formula  space group  theory  bulk modulus B_0 [GPa]
SrGe₂Te₃  #164  PBEsol  47
PtPdNi2Si2  P4mm  PBEsol  222
β-Be₃N₂  -  r²SCAN  220
ruthenium palladium silicide (RuPdSi)  #216  PBEsol  215